Simulation summary

TaRh2Al (110) (P4/mmm, #123), 4.1 Å thick | HSE03 | theoretical band gap E_g 0.00 eV
CuAu3Li16 (I4/m, #87) | HSEsol+SOC | theoretical band gap E_g 0.00 eV
CrPdP (10-10) (P-62m, #189), 5.5 Å thick | HISS | theoretical band gap E_g 0.00 eV
MgPbS2 (100) (C2/m, #12), 5.6 Å thick | PBEsol | theoretical band gap E_g 1.72 eV
Co3Cu5 (P2/m, #10) | HSE06 | theoretical band gap E_g 0.00 eV
PbSnS2 (010) (Pmmn, #59), 11.7 Å thick | HSE06 | theoretical band gap E_g 1.49 eV; vs experiment: bulk PbSnS2 (Pnma): optical gap = 1.05 eV
Rb4Cd2PbSn (Amm2, #38) | HSE06 | theoretical band gap E_g 0.44 eV
Ni3Sb (100) (I4/mmm, #139), 9.2 Å thick | LDA | theoretical band gap E_g 0.00 eV
ordered ZrIn0.5Al0.5 (110) (P4/mmm, #123), 8.6 Å thick | HSE06 | theoretical band gap E_g 0.00 eV
Rh, (0001) film, about 13 Å thick, with Ni for the outermost Rh | HSE06 | theoretical band gap E_g 0.00 eV
Be2SnPbSb4 (I-4) | r²SCAN | theoretical band gap E_g 0.00 eV
AgCu (001) (P4/nmm, #129), 14.0 Å thick | r2SCAN+D3(BJ) | theoretical band gap E_g 0.00 eV